Computed values

Calculations on palladium(II) sulfide (P6_3/mmc) with rSCAN yield a density of states N(E) averaged over approximately EF ± 0.4 eV of 0.557 states/eV per atom. With r2SCAN+rVV10, we obtain for the (110) facet of Al3CuAg3 (I4mm) (8.4 Å thick) a surface energy γ of 1.2 J m-2. With rev-vdW-DF2, we obtain for a neutral In-on-Ga antisite (next to 4 N) in In3Ga3N4As2 (Cm) (36-atom cell) a density of states N(E) averaged over approximately EF ± 0.4 eV of 0.082 states/eV per atom. Calculations on the (010) surface of Hf5TaC6 (C2/m) (14.6 Å film) with DFT (PBEsol) yield a WF of 3.5 eV. With DFT (r2SCAN), we obtain for the (001) facet of NaO4I (C2/c) (5.9 Å thick) an average distance from each atom to its closest neighbor of 1.880 Å, a film thickness measured between the outermost atomic centers of 4.946 Å and a smallest interatomic separation of 1.769 Å. With hybrid DFT (HSE06), we obtain for a neutral La-on-Zn antisite defect in ZnLa3O (Imma) (30-atom simulation cell) a density of states N(E) averaged over approximately EF ± 0.4 eV of 0.556 states/eV per atom. With optB88-vdW, we obtain for a neutral Mg-site vacancy (10-fold site) in Mg6Ba2Ge3 (P31m) (33-atom simulation cell) a density of states N(E) averaged over approximately EF ± 0.4 eV of 0.366 states/eV per atom. With DFT (PBEsol), we obtain for Li3Zn5Ag6 (Amm2) (remark: doubtful: it relaxed to a cell whose proportions differ from the given one's by over 8%) a formation energy of -0.1 eV/atom. With HSE06+D3, we obtain for a 2D sheet of HgTeSe2 (C2/m) (3 layers thick) a cleavage energy Ecl of 0.4 J m-2. Calculations on the (100) surface of SrRuRhSi2 (I-4m2) (8.3 Å film) with DFT (r2SCAN) yield a WF of 3.9 eV. Calculations on BaB2GeO6 (R-3) with r2SCAN+D3(BJ) yield a mean electronic dielectric constant ε∞ of 3.102 and a directionally averaged long-wavelength refractive index of 1.761. With DFT (PBEsol), we obtain for GaNi4Fe3 (Fmmm) a V/N of 11 Å3/atom.